| crystal | symmetry | system | functional | mean density of states in a window of roughly ±0.4 eV centred on E_F [states/eV per atom] |
|---|---|---|---|---|
| WTiGe2Si2 | F222 | vanadium-for-Ti substitution, 25% V substitution | optB88-vdW | 0.413 |